Simulation summary

Q: What does r2SCAN+rVV10 give for AlMe2(OiPr) adsorbed on Ge(100)-(2×1), with one OH and one H on each dimer, and every OH on the same side of the row (coverage 0.78 per nm², intact) (remark: not checked against measurements; counts from the monomer, though the vapour can be largely dimers)?
A: The adsorption energy (negative if bound) is -1.94 eV.

Q: What does rev-vdW-DF2 give for Zr(NMe₂)₄ on bare Pd(111) (coverage 0.95 per nm², intact) (remark: the same calculation in r2SCAN+rVV10 missed its lab check)?
A: The adsorption energy (negative if bound) is -3.11 eV.

Q: What does ωB97M-V//r2SCAN+rVV10 give for SiH3(NMe2) adsorbed on GaAs(110), with one OH on each top Ga and one H on each top As (coverage 0.74 per nm², intact) (remark: not checked against measurements; the surface is metastable, as it has a lower form; a bond of the surface opens)?
A: The adsorption energy (negative if bound) is -0.79 eV.

Task: estimate the ωB97M-V//r2SCAN+rVV10 result for EtSH adsorbed on GaN(10-10), with one NH2 on each top Ga and one H on each top N (coverage 1.01 per nm², intact) (remark: not checked against measurements).
Answer: adsorption energy (negative if bound) -0.48 eV

Q: What does r2SCAN+rVV10 give for SiH$_{2}$Cl$_{2}$ adsorbed on a diamond (111) slab with each outermost C capped by one H (coverage 1.14 per nm², intact) (remark: not checked against measurements)?
A: The adsorption energy (negative if bound) is -0.29 eV.

Q: What does RPBE-D3//r2SCAN+rVV10 give for PH3 adsorbed on α-cristobalite SiO2(101) with 4.9 Si-H per nm² (coverage 0.61 per nm², intact) (remark: not checked against measurements)?
A: The adsorption energy (negative if bound) is -0.19 eV.

Task: estimate the HSE06-D3//r2SCAN+rVV10 result for EtSH adsorbed on AlN(10-10), with one NH2 on each top Al and one H on each top N (coverage 1.08 per nm², intact) (remark: not checked against measurements).
Answer: adsorption energy (negative if bound) -0.51 eV

Task: estimate the optB88-vdW//rev-vdW-DF2 result for AlH(CH3)2 adsorbed on Al-terminated γ-TiAl(110) precovered with 10.2 CH3 per nm² (1.37 nm² cell) (remark: the same calculation in rev-vdW-DF2 missed its lab check on clean surfaces; the surface itself rearranges; an adsorbed state may be short-lived; it may split as it lands; the layer has a lower arrangement that the search missed; may include a further rebuilding of the surface).
Answer: adsorption energy E$_{ads}$ (negative = bound) -0.62 eV

Task: estimate the RPBE//rev-vdW-DF2 result for Rh(EtCp)(chd) adsorbed on Rh(111) precovered with 1.3 (EtCp) per nm² (1.57 nm² cell, chd: 1,3-cyclohexadiene) (remark: the same calculation in rev-vdW-DF2 missed its lab check on clean surfaces).
Answer: adsorption energy E$_{ads}$ (negative = bound) 0.97 eV and weakening of adsorption relative to the clean surface (positive if weaker) 0.43 eV

Q: What does optB88-vdW//rev-vdW-DF2 give for adsorbed Si$_{2}$H$_{6}$ on the silicon-terminated (10$\bar{1}$2) surface of NbSi$_{2}$ already bearing 7.8 CH$_{3}$O per square nanometer (1.53 nm² cell) (remark: the same calculation in rev-vdW-DF2 missed its lab check on clean surfaces; the surface itself rearranges; an adsorbed state may be short-lived; it may split as it lands)?
A: The adsorption energy E$_{ads}$ (negative = bound) is -0.40 eV.

Task: estimate the RPBE//rev-vdW-DF2 result for TaI$_{5}$* on Al$_{3}$Ta(110) (Al-terminated) with 17.2 H per nm² pre-adsorbed (1.4 nm² cell) (remark: the same calculation in rev-vdW-DF2 missed its lab check on clean surfaces; the surface itself rearranges; it may split as it lands; the search may have missed a lower arrangement of the layer; may include a further rebuilding of the surface).
Answer: adsorption energy E$_{ads}$ (negative = bound) -0.31 eV

Q: What does RPBE-D3//r2SCAN+rVV10 give for adsorbed C$_{2}$H$_{6}$ on clean In$_{0.5}$Ga$_{0.5}$As(110) (coverage 0.69 per nm², intact) (remark: the same calculation in r2SCAN+rVV10 missed its lab check; the alloy is an ordered stand-in)?
A: The adsorption energy (negative if bound) is -0.22 eV.

Q: What does r2SCAN+rVV10//rev-vdW-DF2 give for N2 adsorbed on Al/Cu-terminated θ-CuAl2(101) (remark: the same calculation in rev-vdW-DF2 missed its lab check)?
A: The adsorption energy E$_{ads}$ (negative = bound) is -0.08 eV and the ΔE$_{form}$ (ref. NH$_{3}$(g) and H$_{2}$(g)) is 1.90 eV.

Q: What does rev-vdW-DF2 give for CH$_{3}$CH$_{2}$OH* on Cl-precovered Ir(111), 7.8 Cl nm⁻² (1.03 nm² cell) (remark: this method missed its lab check on clean surfaces; the layer rearranges into a higher form than its reference, and a lower one may exist; the search may have missed a lower arrangement of the layer)?
A: The adsorption energy E$_{ads}$ (negative = bound) is -0.69 eV and the weakening of adsorption relative to the clean surface (positive if weaker) is 0.10 eV.

Task: estimate the r2SCAN+rVV10//rev-vdW-DF2 result for RuCl2(CO)3 adsorbed on Ru/Si-terminated CsCl-type RuSi(110) precovered with 3.1 N(CH3)2 per nm² (0.97 nm² cell) (remark: the same calculation in rev-vdW-DF2 missed its lab check on clean surfaces; the surface itself rearranges).
Answer: adsorption energy E$_{ads}$ (negative = bound) -3.48 eV and weakening of adsorption relative to the clean surface (positive if weaker) -0.11 eV

Task: estimate the rev-vdW-DF2 result for H$_{2}$O(ads) on Ru(10$\bar{1}$5) with an initial EtCp coverage of 1.8 per nm² (1.69 nm² cell) (remark: this method missed its lab check on clean surfaces).
Answer: adsorption energy E$_{ads}$ (negative = bound) -0.71 eV

Q: What does rev-vdW-DF2 give for Al(C2H5)2(hfac) adsorbed on Al/Cu-terminated η2-CuAl(001) (axes b < c < a) (hfac: hexafluoroacetylacetonate) (remark: this method missed its lab check)?
A: The adsorption energy E$_{ads}$ (negative = bound) is -2.87 eV and the reaction energy of formation from solid aluminum and the gases CH$_{4}$, H$_{2}$O, HF and H$_{2}$ is 7.85 eV.

Q: What does r2SCAN+rVV10//rev-vdW-DF2 give for Pt(CH3)2(cod) adsorbed on Pt(111) (cod: 1,5-cyclooctadiene) (remark: the same calculation in rev-vdW-DF2 missed its lab check)?
A: The adsorption energy E$_{ads}$ (negative = bound) is -2.68 eV and the formation energy referenced to solid Pt and gas-phase CH$_{4}$ and H$_{2}$ is 8.36 eV.

Q: What does optB88-vdW//rev-vdW-DF2 give for atomic Cl adsorbed on Si-terminated IrSi(011) (axes b < a < c) precovered with 7.6 Cl per nm² (1.57 nm² cell) (remark: the same calculation in rev-vdW-DF2 missed its lab check on clean surfaces; the layer rearranges into a higher form than its reference, and a lower one may exist)?
A: The adsorption energy E$_{ads}$ (negative = bound) is -2.46 eV and the weakening of adsorption relative to the clean surface (positive if weaker) is 1.15 eV.

Task: estimate the HSE06-D3//r2SCAN+rVV10 result for CH4 adsorbed on bare β-Si3N4(10-10) (coverage 0.76 per nm², intact) (remark: not checked against measurements).
Answer: adsorption energy (negative if bound) -0.29 eV

Q: What does optB88-vdW//rev-vdW-DF2 give for cyclo-[CH$_{2}$CH$_{2}$CH$_{2}$CHCH] on Al-terminated NiAl(100) (remark: the same calculation in rev-vdW-DF2 missed its lab check)?
A: The adsorption energy E$_{ads}$ (negative = bound) is -1.88 eV and the ΔE$_{form}$ (ref. CH$_{4}$(g) and H$_{2}$(g)) is 2.92 eV.

Q: What does optB88-vdW//rev-vdW-DF2 give for atomic F adsorbed on Si-terminated Mo3Si(110) precovered with 5.9 F per nm² (1.35 nm² cell) (remark: the same calculation in rev-vdW-DF2 missed its lab check on clean surfaces)?
A: The adsorption energy E$_{ads}$ (negative = bound) is -4.40 eV and the weakening of adsorption relative to the clean surface (positive if weaker) is 0.68 eV.

Q: What does RPBE//rev-vdW-DF2 give for MoI$_{4}$* on I-precovered Mo(110), 5.3 I nm⁻² (1.12 nm² cell) (remark: the same calculation in rev-vdW-DF2 missed its lab check on clean surfaces; an adsorbed state may be short-lived)?
A: The adsorption energy E$_{ads}$ (negative = bound) is 0.26 eV.

Q: What does r2SCAN+rVV10//rev-vdW-DF2 give for SiCl$_{4}$_ad on the Si-terminated (112) facet of tetragonal WSi$_{2}$ in the presence of 14.5 preadsorbed silicon atoms per nm² (1.24 nm² cell) (remark: the same calculation in rev-vdW-DF2 missed its lab check on clean surfaces; an adsorbed state may be short-lived; the search may have missed a lower arrangement of the layer)?
A: The adsorption energy E$_{ads}$ (negative = bound) is -0.43 eV and the weakening of adsorption relative to the clean surface (positive if weaker) is -0.01 eV.

Q: What does r2SCAN+rVV10//rev-vdW-DF2 give for SiCl$_{4}$ on Si-terminated CoSi$_{2}$(111) with 1.3 iPr-amd nm⁻² preadsorbed (1.49 nm² cell, iPr-amd: N,N'-diisopropylacetamidinate) (remark: the same calculation in rev-vdW-DF2 missed its lab check on clean surfaces)?
A: The adsorption energy E$_{ads}$ (negative = bound) is -0.47 eV.

Q: What does rev-vdW-DF2 give for AlH$_{3}$(N(CH$_{3}$)$_{3}$)* on Al/Ir-terminated IrAl(110) precovered with 2.9 PF$_{3}$ nm⁻² (1.02 nm² cell) (remark: this method missed its lab check on clean surfaces; a bond is so stretched that an adsorbate may be little more than its pieces; it may split as it lands)?
A: The adsorption energy E$_{ads}$ (negative = bound) is -3.29 eV and the weakening of adsorption relative to the clean surface (positive if weaker) is 0.37 eV.

Q: What does r2SCAN+rVV10 give for CF2 adsorbed on bare GaP(110) (coverage 0.80 per nm², intact) (remark: this method missed its lab check; a bond of the surface opens)?
A: The adsorption energy (negative if bound) is -1.40 eV.

Task: estimate the r2SCAN+rVV10//rev-vdW-DF2 result for RuCl4 adsorbed on Al-terminated RuAl(100) precovered with 14.9 Al per nm² (1.07 nm² cell) (remark: the same calculation in rev-vdW-DF2 missed its lab check on clean surfaces; an adsorbed state may be short-lived; the layer is metastable; may be bound too weakly, as this method favours another spin).
Answer: adsorption energy E$_{ads}$ (negative = bound) -6.27 eV and weakening of adsorption relative to the clean surface (positive if weaker) 0.77 eV

Q: What does r2SCAN+rVV10 give for Hf(OEt)4 adsorbed on hydroxylated anatase TiO2(001), with 4.7 terminal OH per nm² (coverage 0.39 per nm², intact) (remark: not checked against measurements; the real surface's reconstruction is left out; counts from the monomer, though the vapour can be largely dimers)?
A: The adsorption energy (negative if bound) is -3.01 eV.

Task: estimate the r2SCAN+rVV10//rev-vdW-DF2 result for PF$_{3}$ adsorbed on Ni-terminated δ-Ni$_{2}$Si(100) (axes b < a < c) precovered with 8.6 SiCl per nm² (1.05 nm² cell) (remark: the same calculation in rev-vdW-DF2 missed its lab check on clean surfaces; the layer rearranges into a lower form than its reference).
Answer: adsorption energy E$_{ads}$ (negative = bound) -0.18 eV

Task: estimate the r2SCAN+rVV10 result for acetic acid adsorbed on a free monolayer of MoSe2 (coverage 0.66 per nm², intact) (remark: not checked against measurements).
Answer: adsorption energy (negative if bound) -0.31 eV

Task: estimate the HSE06-D3//r2SCAN+rVV10 result for SiH3(NMe2) adsorbed on fluorinated bixbyite In2O3(111), with 10.1 F per nm² (coverage 0.56 per nm², intact) (remark: not checked against measurements; one of several forms of this termination).
Answer: adsorption energy (negative if bound) -1.25 eV